We ran Boltzmann equation in r2SCAN+D4 on Sb4O5I2 in #14 and found that its mean width of the phonons, as a share of their frequency, in r2SCAN with dispersion forces at 300 K is 27.8 %. When Al2Si2O5(OH)4 in #1 is calculated with Boltzmann equation in r2SCAN+D4, the mean width of the phonons, as a share of their frequency, in r2SCAN with dispersion forces at 300 K is 47.7 %. When Ag2CdSnSeS3 in #8 is calculated with Boltzmann equation in r2SCAN+rVV10, the mean width of the phonons, as a share of their frequency, in r2SCAN with dispersion forces at 300 K is 8.7 %. We ran Boltzmann equation in r2SCAN+rVV10 on LiGe2Te3 in #12 (temperature: 300) and found that its mean width of the phonons, as a share of their frequency, in r2SCAN with dispersion forces at 300 K is 11.7 %. When BiIn3Te2 in #164 (temperature: 300) is calculated with Boltzmann equation in r2SCAN+rVV10, the mean width of the phonons, as a share of their frequency, in r2SCAN with dispersion forces at 300 K is 3.5 %. We ran Boltzmann equation in r2SCAN+rVV10 on ordered AgTe0.5S1.5 in #9 and found that its mean width of the phonons, as a share of their frequency, in r2SCAN with dispersion forces at 300 K is 8.5 %. When Ag3Te2 in #113 is calculated with Boltzmann equation in r2SCAN+rVV10, the mean width of the phonons, as a share of their frequency, in r2SCAN with dispersion forces at 300 K is 8.5 %. We ran Boltzmann equation in r2SCAN+rVV10 on AgGe2Te3 in #12 (temperature: 300) and found that its mean width of the phonons, as a share of their frequency, in r2SCAN with dispersion forces at 300 K is 11.3 %.